DFT results

[transition-state theory on optB88-vdW//r2SCAN+rVV10] bare W(110), reaction Mo(MeCp)(CO)2(NO) → O* + C8H7MoNO2* (Mo(MeCp)(CO)2(NO) = dicarbonyl(methylcyclopentadienyl)(nitrosyl)molybdenum) at a full inhibitor layer of (dimethylamino)trimethylsilane (bound by SiMe3(NMe2) → SiC5H14N* + ½ H2; 2.0 per nm²), less one molecule per cell,, 1.48 nm² cell, gas at 10 Pa (remark: not checked against measurements; an upper limit; with estimated vibrations): log10 of the net rate per site in s⁻¹, ignoring competing reactions (150 °C) = 4.2, log10 of the net rate per site in s⁻¹, ignoring competing reactions (250 °C) = 4.2, log10 of the net rate per site in s⁻¹, ignoring competing reactions (350 °C) = 4.1
[transition-state theory on HSE06-D3(BJ)//r2SCAN+rVV10] amorphous Al2O3 with 7.2×10¹⁴ OH/cm², reaction MoOF4 → MoOF3* + F* at a full inhibitor layer of acetylacetone (enol) (bound by Hacac + OH* → C5H7O2* + H2O; 3.6 per nm²), less one molecule per cell,, A = 1.11 nm², P = 10 Pa (remark: not checked against measurements; from a constrained structure, not a true saddle; in the adsorbed product the ligand only bridges to the surface; one patch of a glass that a learned potential made; the product can fall back, so it assumes a further step that takes 1 s; the slab has a lower form; the true top may be higher; with estimated vibrations): log10 of the net rate per site in s⁻¹, ignoring competing reactions (250 °C) = 0.3, log10 of the net rate per site in s⁻¹, ignoring competing reactions (400 °C) = -2.9, log10 of the net rate per site in s⁻¹, ignoring competing reactions (550 °C) = -5.0
[transition-state theory on optB88-vdW//r2SCAN+rVV10] clean TiN(100), reaction [C2H5O]* + Ru(EtCp)(dmpd) → dmpd* + [C2H5O]Ru(EtCp) (Ru(EtCp)(dmpd) = (2,4-dimethylpentadienyl)(ethylcyclopentadienyl)ruthenium) at a full inhibitor layer of ethanol (bound by EtOH → C2H5O* + ½ H2; 6.7 per nm²), A = 1.78 nm², P = 10 Pa (remark: not checked against measurements; from a constrained structure, not a true saddle; its electronic state is in doubt; the final products' energy is unknown; with estimated vibrations): log10 of the net rate per site in s⁻¹, ignoring competing reactions (150 °C) = -70.5, log10 of the net rate per site in s⁻¹, ignoring competing reactions (250 °C) = -57.3, log10 of the net rate per site in s⁻¹, ignoring competing reactions (350 °C) = -48.3
[transition-state theory on r2SCAN+rVV10] Ru(0001) (clean surface), reaction [C2H3O2]* + MoO2Cl2 → Cl* + [C2H3O2]MoO2Cl* at a full inhibitor layer of acetic acid (bound by AcOH → C2H3O2* + ½ H2; 7.6 per nm²), A = 1.57 nm², P = 10 Pa (remark: not checked against measurements; a lower path may exist; an unconfirmed saddle; the adsorbed precursor is ionized, so this holds only at about one per cell; the product can fall back, so it assumes a further step that takes 1 s; with estimated vibrations): log10 of the net rate per site in s⁻¹, ignoring competing reactions (250 °C) = -17.0, log10 of the net rate per site in s⁻¹, ignoring competing reactions (400 °C) = -16.2, log10 of the net rate per site in s⁻¹, ignoring competing reactions (550 °C) = -15.7
[transition-state theory on rev-vdW-DF2//r2SCAN+rVV10] Cu(111) (clean surface), reaction C4H10O3P* → C4H9* + HO3P* at a full inhibitor layer of butylphosphonic acid (bound by BuPO3H2 → PC4H10O3* + ½ H2; 5.4 per nm²), supercell area of 1.48 nm² (remark: r2SCAN+rVV10 missed its lab check on layers' densities and losses; a higher saddle may lie on the way; a surface atom is also pulled from its site; faster ways of decomposing weren't searched; other bonds change too; the product can fall back, so it assumes a further step that takes 1 s; the products may lie far above their lowest places; with estimated vibrations): log10 of the net rate per site in s⁻¹, ignoring competing reactions (150 °C) = -30.2, log10 of the net rate per site in s⁻¹, ignoring competing reactions (250 °C) = -24.5, log10 of the net rate per site in s⁻¹, ignoring competing reactions (350 °C) = -20.5, log10 of the net rate per site in s⁻¹, ignoring competing reactions (450 °C) = -17.7
[transition-state theory on rev-vdW-DF2//r2SCAN+rVV10] amorphous SiO2 with 4.1×10¹⁴ OH/cm², reaction [C5H13O2Si]* + Mo(cht)(CO)3 → [C5H13O2Si]Mo(cht)(CO)2* + CO (Mo(cht)(CO)3 = tricarbonyl(cycloheptatriene)molybdenum) at a full inhibitor layer of trimethoxy(propyl)silane (bound by Si(nPr)(OMe)3 + H* → SiC5H13O2* + CH4O; 2.8 per nm²), A = 1.45 nm², P = 10 Pa (remark: not checked against measurements; an unconfirmed saddle; one patch of a glass that a learned potential made; the slab has a lower form; with estimated vibrations): log10 of the net rate per site in s⁻¹, ignoring competing reactions (150 °C) = -18.7, log10 of the net rate per site in s⁻¹, ignoring competing reactions (250 °C) = -15.4, log10 of the net rate per site in s⁻¹, ignoring competing reactions (350 °C) = -13.1
[transition-state theory on HSE06-D3(BJ)//r2SCAN+rVV10] amorphous MoO3, OH coverage 4.1 nm⁻² (native MoOx model), reaction O-H* + Ru(acac)3 → O-Ru(acac)2* + Hacac (Ru(acac)3 = tris(acetylacetonato)ruthenium), A = 1.46 nm², P = 10 Pa (remark: r2SCAN+rVV10 missed its lab check on sticking probabilities; an electron probably moves on adsorption; an upper limit; from a constrained structure, not a true saddle; one patch of a glass that a learned potential made; the adsorbed molecule is an ion; with estimated vibrations): log10 of the net rate per site in s⁻¹, ignoring competing reactions (150 °C) = -6.3, log10 of the net rate per site in s⁻¹, ignoring competing reactions (250 °C) = -3.1, log10 of the net rate per site in s⁻¹, ignoring competing reactions (350 °C) = -1.9, log10 of the net rate per site in s⁻¹, ignoring competing reactions (450 °C) = -2.3
[transition-state theory on r2SCAN+rVV10] Mo(110) (clean surface), reaction MoCl5 → MoCl4* + Cl* at a full inhibitor layer of 1,3-dimethylimidazol-2-ylidene (bound by IMe → C5H7N2* + ½ H2; 2.6 per nm²), less one molecule per cell,, A = 1.54 nm², P = 10 Pa (remark: not checked against measurements; the product can fall back, so it assumes a further step that takes 1 s; with estimated vibrations): log10 of the net rate per site in s⁻¹, ignoring competing reactions (250 °C) = 1.3, log10 of the net rate per site in s⁻¹, ignoring competing reactions (400 °C) = 1.0, log10 of the net rate per site in s⁻¹, ignoring competing reactions (550 °C) = 0.8
[transition-state theory on optB88-vdW//r2SCAN+rVV10] amorphous Ta2O5 with 4.7 OH per nm², reaction O-H* + Ru(tmm)(CO)3 → O-Ru(CO)3(tmm·H)* (Ru(tmm)(CO)3 = tricarbonyl(trimethylenemethane)ruthenium) at a full inhibitor layer of (dimethylamino)trimethylsilane (bound by SiMe3(NMe2) + H* → SiC3H9* + C2H7N; 3.9 per nm²), 1.27 nm² cell, gas at 10 Pa (remark: not checked against measurements; a structure isn't fully relaxed; from a constrained structure, not a true saddle; one patch of a glass that a learned potential made; the final products' energy is unknown; the slab has a lower form; with estimated vibrations): log10 of the net rate per site in s⁻¹, ignoring competing reactions (150 °C) = -65.8, log10 of the net rate per site in s⁻¹, ignoring competing reactions (250 °C) = -53.4, log10 of the net rate per site in s⁻¹, ignoring competing reactions (350 °C) = -44.9
[transition-state theory on rev-vdW-DF2//r2SCAN+rVV10] OH- and NH-terminated β-Si3N4(0001) (6.0 OH/nm², 6.0 NH/nm²), reaction O-H* + SiMe2(NMe2)2 → O-SiMe2(NMe2)* + HNMe2 (SiMe2(NMe2)2 = bis(dimethylamino)dimethylsilane), A = 1.50 nm², P = 10 Pa (remark: this method missed its lab check on sticking probabilities; a lower path may exist; the slab has a lower form): log10 of the net rate per site in s⁻¹, ignoring competing reactions (150 °C) = -3.2, log10 of the net rate per site in s⁻¹, ignoring competing reactions (250 °C) = -3.1, log10 of the net rate per site in s⁻¹, ignoring competing reactions (350 °C) = -3.1, log10 of the net rate per site in s⁻¹, ignoring competing reactions (450 °C) = -3.0
[transition-state theory on r2SCAN+rVV10] model native oxide of Cu: Cu2O(100), bridging OH coverage 5.6 per nm², reaction O-H* + Ru(tmm)(CO)3 → O-Ru(CO)3(tmm·H)* (Ru(tmm)(CO)3 = tricarbonyl(trimethylenemethane)ruthenium) at a full inhibitor layer of (dimethylamino)trimethylsilane (bound by SiMe3(NMe2) + H* → SiC3H9* + C2H7N; 2.8 per nm²), A = 1.43 nm², P = 10 Pa (remark: not checked against measurements; from a constrained structure, not a true saddle; the final products' energy is unknown; with estimated vibrations): log10 of the net rate per site in s⁻¹, ignoring competing reactions (150 °C) = -41.6, log10 of the net rate per site in s⁻¹, ignoring competing reactions (250 °C) = -33.8, log10 of the net rate per site in s⁻¹, ignoring competing reactions (350 °C) = -28.5
[transition-state theory on ωB97M-V//r2SCAN+rVV10] amorphous HfO2 with 6.7×10¹⁴ OH/cm², reaction SiMe2(NMe2)2 → SiMe2(NMe2)* + NMe2* (SiMe2(NMe2)2 = bis(dimethylamino)dimethylsilane), A = 1.19 nm², P = 10 Pa (remark: r2SCAN+rVV10 missed its lab check on sticking probabilities; one patch of a glass that a learned potential made; other bonds change too; the product can fall back, so it assumes a further step that takes 1 s; with estimated vibrations): log10 of the net rate per site in s⁻¹, ignoring competing reactions (150 °C) = -8.6, log10 of the net rate per site in s⁻¹, ignoring competing reactions (250 °C) = -10.2, log10 of the net rate per site in s⁻¹, ignoring competing reactions (350 °C) = -11.5, log10 of the net rate per site in s⁻¹, ignoring competing reactions (450 °C) = -12.4